Crystal, Space group, Case, Theory, Remark, Result
Mo2WSe6, "Cm, monoclinic", pressurized to 0.5 GPa, rVV10, without LO-TO splitting, highest zone-center phonon 322 cm⁻¹
TaIr, "P4/mmm, tetragonal", -, r²SCAN, -, computed band gap 0.0 eV
stannite-type Cu2HgSiTe4, -, (110) in-plane biaxial strain of +2%, GGA-PBEsol, -, volume 28 Å³ per atom
BAl4Sb5, "Cm, monoclinic", -, GGA-PBEsol, -, volume 27 Å³ per atom
Nb3Co4Cu, I4/mmm, on the lattice of Nb3Ru4Cu, r²SCAN, -, density of states within about 0.2 eV of the Fermi level 1.055 states/eV per atom; spin polarisation near the Fermi level 19.45 %; largest spin moment on one atom 1.571 μB
HfZrIn, "P63/mmc, hexagonal", -, DFT-LDA, -, density of states within about 0.4 eV of the Fermi level 0.958 states/eV per atom; energy of mixing from Zr2In and Hf2In in the P63/mmc structure 0.721 meV/atom; highest zone-centre vibration of the computed cell 178.6 cm⁻¹
elpasolite K2LiAlH6, -, (001) in-plane biaxial strain of -0.8%, GGA-PBEsol, -, lowest optical phonon at the zone centre (negative if imaginary) 152.9 cm⁻¹; mean electronic relative permittivity 3.684; long-wavelength refractive index (mean over directions) 1.919; birefringence (extraordinary less ordinary index) 0.009
ordered GaP0.25Sb0.75, "Cm, monoclinic", (001) in-plane biaxial strain of -2.4%, CHGNet 0.3.0 (machine-learned potential), -, lowest optical phonon at the zone centre (negative if imaginary) 29.23 cm⁻¹